the gas-phase ion-pair formation e⁻ + Si(vinyl)F2 → Si(vinyl)F⁺ + F⁻ + e⁻
functional: B2GP-PLYP-D3(BJ)//ωB97X-D3(BJ)
remark: not checked against measurements
Eth (thermochemical, 0 K): 10.32 eV

the gas-phase dissociative ionization e⁻ + GaH2Me → GaHMe⁺ + H + 2 e⁻
functional: PBE0-D3(BJ)//ωB97X-D3(BJ)
remark: not checked against measurements
Eth (thermochemical, 0 K): 9.71 eV

gas-phase ion-pair formation e⁻ + YCl2(OiPr) → YCl(OiPr)⁺ + Cl⁻ + e⁻
functional: PBE0-D3(BJ)//ωB97X-D3(BJ)
remark: not checked against measurements
Eth (thermochemical, 0 K): 7.56 eV

reaction FeBr2(g) + e⁻ → FeBr⁻(g) + Br(g)
functional: ωB97M-V//ωB97X-D3(BJ)
remark: not checked against measurements
Eth (thermochemical, 0 K): 2.30 eV